a shorted capacitor of tetragonal (P4mm) BaTiO3 (001) between Ni-ended NiAl(001) electrodes, 17 cation planes thick, ending in BaO, CsCl-type NiAl strained to fit the film, abrupt single-domain model, planes counted from the interface that the polarization points away from by r2SCAN+rVV10 (remark: not checked against measurements) => mean cation Bader charge in cation plane 1 1.46 e, mean cation Bader charge in cation plane 2 2.28 e, mean cation Bader charge in cation plane 3 1.56 e, mean cation Bader charge in cation plane 4 2.29 e, mean cation Bader charge in cation plane 5 1.56 e, mean cation Bader charge in cation plane 6 2.29 e
aqueous equilibrium [WO3(OH)]⁻ + H3PO4 + H2O ⇌ [WO2(HPO4)(OH)(H2O)2]⁻, ligand, in any protonation state: phosphate by ωB97M-V/SMD//B3LYP-D4 with 12 explicit outer waters plus a DLPNO-CCSD(T) correction found without them (remark: not checked against measurements, and ωB97M-V/SMD's mean absolute error on binding constants is 1.8 log units) => log10 of the equilibrium constant at 25 °C 5.5